First-principles data

AgScTe2 [P-3m1] by r2SCAN+rVV10 -> formation enthalpy -0.92 eV per atom
CaY5Ag6 [Cmmm], (010) surface, sites: 1 by the study of adsorption in the RPA (on RPBE's orbitals and r2SCAN's structures) -> adsorption energy of H2O in the random phase approximation -0.86 eV, adsorption energy of NH3 in the random phase approximation -1.01 eV, RPA adsorption energy of H2O relative to that of NH3 0.15 eV
Cr2O5P [C2/c] by r2SCAN+U+rVV10 -> theoretical direct band gap 1.16 eV
ScV3O9 [C2/c] by r2SCAN+U -> theoretical direct band gap 3.05 eV
Ba4PbO6 [R-3c] by r²SCAN -> average volume per atom 18.7 Å^3/atom
AuO2Sc [R-3m] by r²SCAN -> theoretical E_gap 2.22 eV
Ba3NbO6 [P1], (110) face by r²SCAN (remark: may be polar) -> surface energy 0.59 J/m2
Co2Ge4Y3 [C2/m] by r²SCAN -> G 60 GPa, Young's modulus of elasticity 149 GPa